Calculated properties

We ran r2SCAN on InP (F-43m) with Cd on 3.7% of the In sites (7.3×10²⁰ cm⁻³) (periodic array of neutral dopants, at the undoped r2SCAN+rVV10 lattice, site symmetry -43m) (remark: not checked against measurements) and found that its mean nearest-neighbour distance of cadmium is 2.543 angstrom, its off-site displacement of the cadmium atom is 0.00 angstrom and its mean nearest-neighbour distance at the substitution site in the pristine host is 2.549 angstrom.